DFT results

wurtzite cadmium sulfide (P6_3mc), interstitial H atom, in the growth that favours it most, with chemical potentials relative to the elements of -0.71 eV for H by r2SCAN+rVV10 with HSE06 band edges (remark: not checked against measurements) => formation energy (charge +1, Fermi level at VBM) 0.14 eV, formation energy (charge -1, Fermi level at VBM) 4.14 eV, defect formation energy at mid-gap 1.25 eV
YAG (YAG), Mo-for-Al substitution, on the 16a site with 6 O neighbours at a mean 1.92 Å, in the growth that favours it most, with chemical potentials relative to the elements of -0.06 eV for Mo and -3.56 eV for Al by r2SCAN with HSE06 band edges (remark: an unsure finite-size correction; not checked against measurements) => formation energy (charge +3, Fermi level at VBM) -7.05 eV
ordered In0.125Al0.875N (Cm), Mo-for-Al substitution, an ordered alloy, on the 4b site with 4 N neighbours at a mean 1.90 Å, with chemical potentials relative to the elements of -1.07 eV for Mo and -3.06 eV for Al by r2SCAN with HSE06 band edges (remark: not checked against measurements) => formation energy (charge +2, Fermi level at VBM) -2.02 eV, formation energy (charge +1, Fermi level at VBM) -0.25 eV, formation energy (charge 0, Fermi level at VBM) 3.28 eV, formation energy (charge -1, Fermi level at VBM) 7.82 eV, formation energy (charge -2, Fermi level at VBM) 12.43 eV, defect formation energy at mid-gap 2.01 eV
rutile SnO2 (P42/mnm), interstitial Al, in the growth that favours it most, with chemical potentials relative to the elements of -4.06 eV for Al by r2SCAN with HSE06 band edges (remark: a lower state may be missing; an unsure finite-size correction; not checked against measurements) => formation energy (charge +3, Fermi level at VBM) -5.36 eV, defect formation energy at mid-gap -1.08 eV
diamond (carbon), interstitial B atom, in the growth that favours it most, with chemical potentials relative to the elements of -0.19 eV for B by r2SCAN with HSE06 band edges (remark: a lower state may be missing; the guest may have taken a host atom's site; not checked against measurements) => formation energy (charge 0, Fermi level at VBM) 10.98 eV, formation energy (charge -2, Fermi level at VBM) 18.61 eV
α-quartz SiO2 (P3221), Re on Si's site, in the growth that favours it most, with chemical potentials relative to the elements of 0 eV for Re and -4.13 eV for Si by r2SCAN with HSE06 band edges (remark: the defect may not keep this charge in a larger cell; an unsure finite-size correction; not checked against measurements) => formation energy (charge -4, Fermi level at VBM) 31.82 eV
wurtzite BeO (P63mc), Y on Be's site, with the pure elements as reservoirs by DFT-HSE06 (remark: a hybrid suits this metal reservoir poorly; not checked against measurements) => formation energy (charge -3, Fermi level at VBM) 32.08 eV
cubic yttrium oxide, Er-for-Y substitution, on the 24d site with 6 O neighbours at a mean 2.28 Å, in the growth that favours it most, with chemical potentials relative to the elements of -7.94 eV for Er and -8.04 eV for Y by r2SCAN with HSE06 band edges (remark: the guest's 4f shell is frozen; not checked against measurements) => formation energy (charge 0, Fermi level at VBM) 0.01 eV, defect formation energy at mid-gap 0.01 eV
β-molybdenum disilicide (P6_222), I-for-Si substitution, in the growth that favours it most, with chemical potentials relative to the elements of -1.06 eV for I and -0.49 eV for Si by r2SCAN with HSE06 band edges (remark: an unsure finite-size correction; not checked against measurements) => formation energy (charge +3, Fermi level at VBM) 7.24 eV, formation energy (charge +2, Fermi level at VBM) 7.68 eV, formation energy (charge +1, Fermi level at VBM) 8.10 eV, defect formation energy at mid-gap 8.05 eV
ordered In0.75Al0.25As (P-43m), Ga-for-Al substitution, an ordered alloy, in the growth that favours it most, with chemical potentials relative to the elements of -0.16 eV for Ga and -0.49 eV for Al by r2SCAN+rVV10 with HSE06 band edges (remark: not checked against measurements) => formation energy (charge 0, Fermi level at VBM) 0.06 eV, defect formation energy at mid-gap 0.06 eV
zinc-blende InAs (F-43m), interstitial Zn, in the growth that favours it most, with chemical potentials relative to the elements of 0 eV for Zn by r2SCAN+rVV10 with HSE06 band edges + a hydrogenic model with r2SCAN's band mass (remark: a lower state may be missing; not checked against measurements) => formation energy (charge +1, Fermi level at VBM) 0.71 eV, formation energy (charge 0, Fermi level at VBM) 1.13 eV
magnesium aluminate spinel, interstitial N atom, in the growth that favours it most, with chemical potentials relative to the elements of -1.03 eV for N by r2SCAN with HSE06 band edges (remark: a lower state may be missing; not checked against measurements) => formation energy (charge +2, Fermi level at VBM) 3.00 eV, formation energy (charge +1, Fermi level at VBM) 4.24 eV, formation energy (charge 0, Fermi level at VBM) 6.92 eV, formation energy (charge -1, Fermi level at VBM) 10.74 eV, formation energy (charge -2, Fermi level at VBM) 17.13 eV, defect formation energy at mid-gap 6.92 eV
2H-molybdenum diselenide, Ru-for-Mo substitution, in the growth that favours it most, with chemical potentials relative to the elements of -1.64 eV for Ru and -2.27 eV for Mo by r2SCAN+rVV10 with HSE06 band edges (remark: the defect may not keep this charge in a larger cell; not checked against measurements) => formation energy (charge -2, Fermi level at VBM) 4.78 eV
ZnTe (F-43m), interstitial F, in the growth that favours it most, with chemical potentials relative to the elements of -3.41 eV for F by r2SCAN+rVV10 with HSE06 band edges (remark: a lower state may be missing; not checked against measurements) => formation energy (charge +1, Fermi level at VBM) 1.41 eV, formation energy (charge -1, Fermi level at VBM) 1.94 eV, defect formation energy at mid-gap 0.78 eV
β-gallium oxide, interstitial Ni atom, in the growth that favours it most, with chemical potentials relative to the elements of 0 eV for Ni by r2SCAN with HSE06 band edges (remark: a lower state may be missing; not checked against measurements) => formation energy (charge +2, Fermi level at VBM) -2.65 eV, formation energy (charge +1, Fermi level at VBM) -0.17 eV, formation energy (charge 0, Fermi level at VBM) 3.35 eV, defect formation energy at mid-gap 1.54 eV
magnesium oxide (Fm-3m), Pt-for-Mg substitution, in the growth that favours it most, with chemical potentials relative to the elements of 0 eV for Pt and -4.83 eV for Mg by r2SCAN with HSE06 band edges (remark: not checked against measurements) => formation energy (charge +2, Fermi level at VBM) -3.37 eV, formation energy (charge +1, Fermi level at VBM) -0.64 eV, formation energy (charge 0, Fermi level at VBM) 2.70 eV, formation energy (charge -1, Fermi level at VBM) 7.69 eV, formation energy (charge -2, Fermi level at VBM) 13.20 eV, defect formation energy at mid-gap 2.63 eV